DFT results

Nb3W in Pm-3n by r2SCAN meta-GGA → N(E) within ~0.4 eV of EF 1.135 states/eV per atom